{"formula": "Fe2AlTiO6", "sg": "P1", "xc": "r2SCAN+U", "site magnetic moment (max.) [μ_B]": 3.91, "net magnetization [T]": 0.00, "energy gain of the FM state over the most stable alternative spin configuration [meV per magnetic atom]": -73}
{"formula": "manganese(II) bromide (MnBr2)", "sg": "P2/m, no. 10", "xc": "r2SCAN+rVV10", "remark": "the magnetic order is undecided", "site magnetic moment (max.) [μ_B]": 4.48, "net magnetization [T]": 0.25, "energy gain of the FM state over the most stable alternative spin configuration [meV per magnetic atom]": -29, "measured": "MnBr2 (trigonal, P-3m1): ordered moment = 5 μB (for Mn, 1.35 K)"}
{"formula": "SrMn2NiP2", "sg": "P-3m1", "xc": "r2SCAN meta-GGA", "site magnetic moment (max.) [μ_B]": 3.10, "net magnetization [T]": 0.00, "abs(P(EF)) [%]": 0.0, "energy gain of the FM state over the most stable alternative spin configuration [meV per magnetic atom]": -178}
{"formula": "F6MnV", "sg": "P2_1/c, no. 14", "xc": "r2SCAN meta-GGA", "site magnetic moment (max.) [μ_B]": 4.05, "net magnetization [T]": 0.66, "energy gain of the FM state over the most stable alternative spin configuration [meV per magnetic atom]": 9}